homoepitaxial Pd(100) film grown at 350 K and 0.05 ML/s | VASP (PBE) | terrace migration energy Em: 0.737 eV | total barrier for downward step crossing: 0.901 eV | log₁₀ of the island density N in cm⁻²: 13.01 | relative exposed seed area (1 ML deposited): 29.5 % | atoms exchanged into the seed: 0.0 %
silver deposited at 0.001 monolayers per second on the (100) face of silver at 220 K and +2% strain | DFT (PBE) | terrace migration energy Em: 0.469 eV | total barrier for downward step crossing: 0.453 eV
Pd/Rh(100) grown at 660 K with a flux of 100 ML s⁻¹ | VASP (PBE) | terrace migration energy Em: 0.694 eV | log₁₀ of the island density N in cm⁻²: 12.46 | relative exposed seed area (1 ML deposited): 5.16 % | atoms exchanged into the seed: 0.0 %
Au grown on +2%-strained Pd(100) at 360 K and a deposition rate of 0.2 ML/s | VASP (PBE) | terrace migration energy Em: 0.644 eV | total barrier for downward step crossing: 0.518 eV | log₁₀ of the island density N in cm⁻²: 12.73 | relative exposed seed area (1 ML deposited): 3.53 % | atoms exchanged into the seed: 0.6 %
Cu/Rh(100) grown at 450 K with a flux of 0.3 ML s⁻¹ | VASP (PBE) | terrace migration energy Em: 0.561 eV | total barrier for downward step crossing: 0.402 eV | log₁₀ of the island density N in cm⁻²: 11.98 | relative exposed seed area (1 ML deposited): 7.84 % | atoms exchanged into the seed: 0.0 %
homoepitaxial Rh(100) film grown at 620 K and 0.5 ML/s | DFT (PBE) | terrace migration energy Em: 0.912 eV | total barrier for downward step crossing: 1.21 eV
Cu on Pd(100) at −2% strain, at 289 K and 0.001 ML/s | DFT (PBE) | terrace migration energy Em: 0.634 eV | total barrier for downward step crossing: 0.487 eV